Simulation summary

r²SCAN run on a regular In atom (as a self-trapping site) near the interface of amorphous HfO2 on amorphous In3GaZn2O8, 6.2 Å into the amorphous In3GaZn2O8 from interface 2, at a site bonded to 4 O (remark: one site in one model; shallow levels aren't counted) finished: stable defect charge from VBM to CBM of amorphous In₃GaZn₂O₈ = 0.00 e